Ta diffusion in fcc Cu (bulk) by RPBE (remark: the same calculation in r2SCAN missed its lab check) → migration barrier of the Ta_Cu–V_Cu complex 0.79 eV